Simulation summary

With DFT (PBEsol), we obtain for LaScTa2O8 (space group P2) (remark: doubtful) an electron effective mass m* of 2.44 m0. With DFT (PBE), we obtain for cubic strontium hafnate (space group #221) (remark: doubtful: it includes the strain energy of another functional's geometry) a structural energy difference relative to the P4mm form of 0.37 meV atom⁻¹. Calculations on hafnium dioxide (space group #60) with r2SCAN meta-GGA yield an electron effective mass m* of 1.01 m0. Calculations on InGa₂PBi₂ (space group #119) with PET-MAD-S 1.6 (machine-learned potential) yield a compression modulus of 45 GPa. Calculations on InScN₂ (space group #166) with DFT (PBEsol) yield a directional harmonic mean hole mass ⟨1/mh*⟩⁻¹ of 0.403 m0, a Voigt–Reuss–Hill shear modulus of 110.5 GPa, a Young's modulus (Voigt–Reuss–Hill average) of 279.0 GPa, an elastic tensor component C11 of 384.6 GPa and an elastic tensor component C12 of 113.8 GPa. Calculations on Mn₄InLiO₁₀ (space group #6) with r2SCAN meta-GGA yield a largest atomic spin magnetic moment of 3.650 Bohr magnetons. Calculations on AlTh₂ (space group #140) with DFT (PBEsol) yield a compression modulus of 73 GPa. Calculations on Mg4NAsCl2 (space group I-4m2) (on the lattice of Mg4NPCl2) with HSE06@PBE yield a calculated VBM–CBM gap of 2.3 eV. Calculations on Cs2ClBr (space group P4/mmm) with DFT (PBE) yield an elastic tensor component C33 of 29.74 GPa, an elastic tensor component C44 of 4.52 GPa, a Poisson's ratio (Voigt–Reuss–Hill average) of 0.280, an aggregate compressional wave velocity VP of 2.380 km/s, a transverse wave speed cT in a polycrystalline solid of 1.315 km/s and an elastic Debye temperature θD of 127.8 K. Calculations on a 2D slab of CdTeMoO₆ with DFT (PBEsol) yield a calculated VBM–CBM gap of 3.2 eV. With DFT (PBE), we obtain for Cd₄SrBaSb₄ (space group #10) a compression modulus of 36 GPa. Calculations on Co4Al3Fe (space group P4/mmm) (P4/mmm order with 33% unlike pairs) with DFT (PBE) yield a density of states N(E) averaged over approximately EF ± 0.4 eV of 0.472 states/eV per atom, a DOS spin polarization near EF of 15.42 %, a largest atomic spin magnetic moment of 2.795 Bohr magnetons and an energy per atom referenced to the Im3̄m atomic arrangement of 11.79 meV atom⁻¹. With GW (G0W0 from PBE), we obtain for wurtzite aluminum nitride ((0001)-plane biaxial strain: -0.75%) a calculated smallest direct gap of 5.669 eV. Measurements on unstrained AlN (wurtzite, P63mc) find a band gap of 6.28 eV (300 K). With EAM (force field), we obtain for Co₂Fe₃Ti (space group #65) (remark: without LO-TO splitting) a highest-frequency Γ mode without LO–TO splitting of 375 cm⁻¹. Calculations on a 2D slab of MoTaSeTe₃ with WC yield a density of states N(E) averaged over approximately EF ± 0.2 eV of 0.632 states/eV per atom. With PET-OMat-S (machine-learned potential), we obtain for a sheet of MoTe2 an in-plane ⟨Y2D⟩ of 73.27 N/m.